First-principles data

We ran DFT (LDA) on P_Te (site 4 of 4) in Ta2NbMoTe8 (space group No. 44) (12.5% P doping) (remark: doubtful: the cells may differ in a second way, such as a distortion that only some of them made, so their differences needn't come from the stated change) and found that its average DOS within approximately ±0.4 eV of the Fermi level is 0.590 states/eV per atom.

When Ag4Cu (space group No. 12) is calculated with DFT (r2SCAN), the formation enthalpy is 0.04 eV atom⁻¹.

We ran TM on Ge_Si in YCo2Si2 (space group No. 139) (25% Ge doping) and found that its average DOS within approximately ±0.4 eV of the Fermi level is 0.594 states/eV per atom.

We ran hybrid DFT (HSE06) on Ge_Tl in Sr2TlSbO6 (space group No. 148) (sublattice concentration 1/4) and found that its ΔE_sub is -1.76 eV.

When F_O (site 1 of 3) in SrCaAl4O8 (space group No. 44) (sublattice concentration 1/24) is calculated with hybrid DFT (HSE06), the calculated largest energy gap near the Fermi level is 5.580 eV and the calculated highest occupied to lowest unoccupied eigenvalue gap is 0.000 eV.

When S_P (next to 1 P and 3 Pd) in Pd3AuP8 (space group No. 148) (3.12% S doping) is calculated with DFT (r2SCAN), the lattice parameter along the a axis is 8.219 angstrom, the unit-cell parameter c is 10.03 angstrom, the mean distance between the dopant and its 4 nearest neighbours is 2.414 angstrom and the per-atom volume change ΔV/V0 is 0.405 %.

When Heusler Co2MnGa is calculated with DFT (PBEsol), the average DOS within approximately ±0.4 eV of the Fermi level is 0.713 states/eV per atom, the spin polarization near the Fermi level is 58.40 % and the highest spin magnetic moment among all atomic sites is 2.575 Bohr magnetons. In experiments on it, the ordered moment is 3 μB (L21, for Mn).

We ran HISS on ThOHCl (space group No. 166) and found that its calculated band gap Eg is 6.02 eV.

We ran vdW-DF-C09 on Ba3P2O2Se6 (space group No. 164) and found that its formation enthalpy is -1.60 eV atom⁻¹.

When Ba4Sr2AlGaO2 (space group No. 139) is calculated with SevenNet-l3i5 (machine-learned potential), the Debye temperature from elastic constants is 195.9 K.

We ran DFT (r2SCAN) on neutral V_Ti (14-fold site) in Ti3RuPd4 (space group No. 123) (supercell of 32 atoms) and found that its mean outward NN displacement Δr around the defect is -0.051 angstrom and its maximum change in position of a host atom is 0.254 angstrom.

We ran HSE06+D3(BJ) on V3O7 (space group No. 59) and found that its calculated largest energy gap near the Fermi level is 1.421 eV, its calculated highest occupied to lowest unoccupied eigenvalue gap is 1.385 eV and its highest spin magnetic moment among all atomic sites is 0.745 Bohr magnetons.

We ran rVV10 on Nb4SeS7 (space group No. 156) and found that its average DOS within approximately ±0.4 eV of the Fermi level is 0.561 states/eV per atom and its E_mix (ref. NbSe2 and NbS2, both P-3m1) is 0.390 meV atom⁻¹.

When a VPd5Au2(100) slab (space group No. 139) (t_film = 7.9 Å) is calculated with hybrid DFT (HSE06), the calculated band gap Eg is 0.00 eV.

We ran DSH on SrCaGe4O10 (space group No. 1) and found that its median energy of optical transitions is 13.39 eV.

When Zr2N2Te (space group No. 164) is calculated with DFT (r2SCAN), the average DOS within approximately ±0.4 eV of the Fermi level is 0.108 states/eV per atom.

When a neutral H interstitial in SrPtO3 (space group Cmcm) (30-atom cell, from the pure elements) is calculated with LAK (remark: doubtful: it includes the strain energy of another functional's geometry), the formation energy is 0.83 eV.

We ran r2SCAN+SOC on Ca2Ir3ZnGa4 (space group No. 115) and found that its average DOS within approximately ±0.4 eV of the Fermi level is 0.444 states/eV per atom.

When Cl_S (site 5 of 8) in CdHg2Zn5S8 (space group No. 156) (sublattice concentration 1/24) is calculated with hybrid DFT (HSE06) (remark: doubtful: it includes the strain energy of another functional's geometry), the ΔE_sub is 1.14 eV.

We ran DFT (r2SCAN) on neutral V_Ge in Sr4Zn3Ge (space group No. 25) (32-atom supercell, referenced to the pure elements) and found that its formation energy is 1.79 eV.

When Pb substituting for Sb in LiCu2SbSe4 (space group I-42m) (1 in 4) is calculated with hybrid DFT (HSE06), the calculated largest energy gap near the Fermi level is 0.795 eV and the calculated highest occupied to lowest unoccupied eigenvalue gap is 0.000 eV.

We ran DFT (r2SCAN) on Ga substituting for Hg in HgZn3Se4 (space group P3m1) (1 in 4) and found that its ΔE_sub is -0.03 eV.

When CuSnSb (space group No. 156) is calculated with SevenNet-l3i5 (machine-learned potential) (remark: without LO-TO splitting), the ω_max(Γ) is 153 cm⁻¹.

When BaIrGa2 (space group No. 194) is calculated with SevenNet-l3i5 (machine-learned potential), the V/N is 24.0 Å^3/atom.